Computed values

We ran r²SCAN+rVV10 on a t-Hf₀.₅Zr₀.₅O₂ (110) slab in vacuum (P42/nmc, 6 cation layers) (Miller indices referred to a 3.6 × 3.6 × 5.2 Å cell, alternating Hf and Zr planes, 2 NH₃ adsorbed per 26 Å² cell on each surface) (remark: not checked against measurements; it may have no barrier to the lower form; only metastable) and found that its magnitude of the in-plane relative cation–anion displacement in the middle of the slab is 0.025 angstrom and its abs. OOP polar displacement, cations vs. anions, film center is 0.000 angstrom.

We ran HISS on amorphous InGaZnO₄ with an O vacancy (site-averaged value) (remark: a learned potential made the glass; not checked against measurements) and found that its lowest single-hop barrier, charge +2, vacancy moving is 0.71 eV.

We ran ωB97M-V//ωB97X-D3(BJ) on the MnO₂Cl⁺ + O dissociation channel of the isolated, rearranged MnO₃Cl⁺ ion (remark: not checked against measurements; unsure, as CCSD(T) disagrees; the double hybrid and the other functionals disagree; spin-contaminated) and found that its dissociation energy (T = 0 K) is 3.21 eV.

We ran DFT-r2SCAN on an O atom (bonded to 3 In at 2.09 to 2.14 Å) in amorphous In-Ga-Zn oxide (In:Ga:Zn = 2:1:1) (defect-free, quenched sample 3) (remark: such values missed their lab check; a learned potential made the glass) and found that its C_Q (e²qQ/h) of ¹⁷O is 3.64 MHz and its asymmetry parameter of the nuclear quadrupole interaction is 0.43.

We ran rev-vdW-DF2 on Ni(CH2CHCH)Cp adsorbed on Ni(111) (remark: this method missed its lab check) and found that its formation energy with Ni(s), CH₄(g) and H₂(g) as reference states is 7.66 eV.

When the reaction Ru(chd)(CO)3 → C9H7O3Ru* + H* (by C-H scission; Ru(chd)(CO)3 = tricarbonyl(1,3-cyclohexadiene)ruthenium) on bare platinum(111) (cell footprint 1.07 nm², gas pressure set to 10 Pa) is calculated with transition-state theory on optB88-vdW//r²SCAN+rVV10 (remark: r2SCAN+rVV10 missed its lab check on sticking probabilities; its electronic state is in doubt; the adsorbed molecule has a nearly broken bond; with estimated vibrations), the Arrhenius activation energy for reaction from the adsorbed state (250 °C) is 0.66 eV and the decadic logarithm of the rate coefficient in s⁻¹ for reaction out of the adsorbed state at 250 °C is 6.7.

When a Si atom (bonded to 4 O at 1.61 to 1.63 Å; 5.7 Å into the amorphous SiO2 from the interface) in a stack of SiO₂ film on a relaxed Si₀.₇₅Ge₀.₂₅(001) substrate is calculated with DFT-HSE06 (remark: one small model of the interface; the alloy is an ordered stand-in), the ground-state IAO charge of Si is 1.86 e.

When B2H6 adsorbed on bare C54-TiSi2(001) (coverage 0.64 per nm², intact) is calculated with rev-vdW-DF2 (remark: the thin slab distorts; the surface is metastable, as it has a lower form; at best metastable, as a reacted form is lower in r2SCAN+rVV10), the shortest B(adsorbate)-Ti(surface) bond length is 2.37 angstrom.

When H2O adsorbed on N/Ti-terminated TiN(100) is calculated with rev-vdW-DF2, the shortest adsorbate-to-substrate O–Ti bond distance is 2.31 angstrom and the O–H bond distance in the adsorbate is 0.98 angstrom.

When an ordered monolayer of the phosphonic acid C6H6F9O3P (R-PO(OH)2 → RPO3H* + ½ H2, R = 1H,1H,2H,2H-perfluorohexyl) on (110) face of bare molybdenum (2.86 molecules/nm², 1 per cell) is calculated with BEEF-vdW on rev-vdW-DF2 geometries (remark: not checked against measurements), the per-molecule reaction energy ΔEr (from the uncoated surface and gaseous reactant, ΔEr < 0 favorable) is -2.75 eV and the bare-substrate work function is 4.79 eV.

When the gas-phase reaction AlF3(AsH3) → AlF3 + AsH3 is calculated with r²SCAN-D4//PBE0-D3(BJ) (remark: this method missed its lab check), the bond dissociation enthalpy at 298 K is 69.5 kJ mol⁻¹.

When the aqueous cleavage of the Si-Ge bond of Si(GeH3)(OH)2-GeH3 (a cluster model of SiGe) by NH2O⁻ (3 further explicit waters, etchant at 1 mol/L, associative path) is calculated with PBE0-D3(BJ)/SMD//B3LYP-D4 (remark: this method missed its lab check), the Gibbs free energy of the product complex relative to the separated reactants at 25 °C is -83.8 kJ mol⁻¹.

We ran ωB97M-V//ωB97X-D3(BJ) on the breakup of free Co(PF₃)₂⁺ into the PF₃⁺ fragment ion and its neutral partner Co(PF₃) (remark: not checked against measurements; the double hybrid and the other functionals disagree; spin-contaminated) and found that its dissociation energy (T = 0 K) is 6.25 eV.

We ran DFT-r2SCAN on an In atom (with a share of the trapped electrons; neighbours O at 2.09, 2.10, 2.14 and 2.19 Å; nearest metal In at 2.95 Å; 3.92 Å from the defect) at interstitial H (charge -1; as a hydroxyl; nearest metals In at 2.6 Å, In at 2.6 Å, Zn at 2.7 Å, In at 2.7 Å and In at 2.9 Å) in amorphous In-Zn-O with In:Zn = 1:1 (remark: not checked against measurements; a learned potential made the glass; it may ionize in a larger cell; metals trap two of the electrons, and in HSE06 such forms are almost never as stable as charge +1; without the cell's charged background, about 0.2 eV higher per unit of positive charge; with the core hole its sign may differ) and found that its ΔEB(In 1s, initial state) with respect to the pristine-film In average is 0.45 eV and its initial-state In 1s core-level binding energy shift relative to the same atom in the defect-free structure is -0.07 eV.

We ran optB88-vdW//rev-vdW-DF2 on the surface reaction CH₃CH(a) → CH₃(a) + CH(a) over Si-terminated PtSi(011) (axes b < a < c) (remark: not checked against measurements; the surface itself rearranges) and found that its reaction energy relative to isolated adsorbed species, without coadsorbate interactions is -0.05 eV.

We ran HSE06 on r²SCAN geometries on an H atom (neighbours In at 1.83 Å (which has 5 O), In at 2.14 Å (5 O); nearest O at 2.48 and 2.49 Å) at interstitial H (charge -1; as H on metal; nearest metals In at 1.8 Å, In at 2.1 Å, Zn at 2.5 Å, Ga at 2.5 Å and Zn at 3.2 Å) in a-InGaZnO (In:Ga:Zn = 4:2:3) (remark: such values missed their lab check, which had only other elements; a learned potential made the glass; usually not the lowest form at this charge) and found that its quadrupolar coupling C_Q(²H) is 0.061 MHz and its asymmetry parameter of the nuclear quadrupole interaction is 0.01.